Calculated properties

compound & space group & case & functional & remark & result \\
\hline
KInC$_{2}$O$_{6}$ & R-3 & - & mBEEF & - & median energy of the optical transitions 12.03 eV \\
Ti3Si4C7 & R3m & at 4.5 GPa & r²SCAN & - & median energy of the optical transitions 4.328 eV \\
LaSeO & Cmce & in the unit cell of LaSO & GW (G₀W₀@HSE06) & - & median energy of the optical transitions 7.433 eV \\
ZrS$_{2}$O$_{6}$ & P-3m1 & - & rev-vdW-DF2 & - & median energy of the optical transitions 7.357 eV \\
BaCaAl$_{4}$O$_{8}$ & Pm & -0.75% biaxial strain parallel to (100) & GGA-PBEsol & - & median energy of the optical transitions 11.12 eV; energy relative to the unstrained cell 1.241 meV/atom; mean in-plane stress, positive in tension -2.090 GPa \\
K$_{2}$HgSiSSe$_{3}$ & Cm & - & GGA-PBEsol & - & median energy of the optical transitions 4.923 eV \\
copper zinc germanium sulfide & Ama2 & - & HLE17 & - & median energy of the optical transitions 5.875 eV \\
BaLi$_{2}$SiS$_{3}$Se & P1 & - & GGA-PBEsol & doubtful: it relaxed to a cell whose proportions differ from the given one's by over 8% & median energy of the optical transitions 6.195 eV \\
HAlS$_{2}$ & Pmn2$_{1}$ & - & r2SCAN+D3(BJ) & - & median energy of the optical transitions 7.550 eV \\
lithium niobate-type zinc metagermanate & - & - & GGA-PBEsol & - & median energy of the optical transitions 8.947 eV \\
SrPdH$_{6}$ & R-3m & in the unit cell of SrNiH$_{6}$ & HSE06+BSE & - & median energy of the optical transitions 4.477 eV \\
alpha-Ga2O3 & R-3c & +2.25% shear strain between [11-20] and [1-100] & GGA-PBEsol & - & median energy of the optical transitions 9.379 eV; energy relative to the unstrained cell 1.600 meV/atom; shear stress 2.325 GPa \\
Lu2NbVO8 & C2 & - & r²SCAN & - & median energy of the optical transitions 7.674 eV \\
silver tantalate & C2/m & - & TM & - & median energy of the optical transitions 6.699 eV \\
MgCd$_{2}$Zn$_{2}$O$_{5}$ & F222 & - & GGA-PBEsol & - & median energy of the optical transitions 3.867 eV \\
Sn$_{3}$PbO$_{8}$ & Pm & +1% biaxial strain parallel to (001) & GGA-PBEsol & - & median energy of the optical transitions 6.571 eV; energy relative to the unstrained cell 1.386 meV/atom; mean in-plane stress, positive in tension 1.952 GPa \\
Cs$_{2}$HfBr$_{5}$I & I4mm & - & rev-vdW-DF2 & - & median energy of the optical transitions 7.197 eV; hole mass (harmonic mean over directions) 0.856 m_e \\
Bi$_{2}$LaGaO$_{6}$ & R3 & in the unit cell of Bi$_{2}$LaAlO$_{6}$ & r²SCAN & - & median energy of the optical transitions 6.591 eV \\
InAl$_{5}$SbAs$_{5}$ & P3m1 & - & r²SCAN & - & median energy of the optical transitions 4.498 eV \\
stannite-type copper zinc silicon sulfide & - & +1.6% biaxial strain parallel to (110) & DFT-LDA & - & median energy of the optical transitions 5.117 eV \\
Kr & Fm-3m & at 4 GPa & r²SCAN & - & median energy of the optical transitions 13.37 eV \\
AgGaSO & P1 & P1 chemical order, 60% hetero-pairs & r²SCAN & doubtful: a label or description may not fit the structure that was computed & median energy of the optical transitions 6.395 eV; energy relative to the I212121 order 5.943 meV/atom \\
SiH4 & C2/c & - & HSE06+BSE & - & median energy of the optical transitions 6.853 eV \\
double perovskite strontium aluminum tantalate & - & - & GGA-PBEsol & - & median energy of the optical transitions 8.679 eV \\